Computed values

According to r2SCAN+rVV10, In substituting for Ru (14-fold site) in Ru2PtNiAl4 (P4mm) (1 in 8) has a substitution energy E_sub of 1.74 eV. According to PBEsol, the (100) surface of CuInS2 (Pnma) (12.8 Å film) has a conduction band minimum below the vacuum level of 4.95 eV. As measured, CuInS2 (chalcopyrite, I-42d) has an electron affinity of 4.04 eV.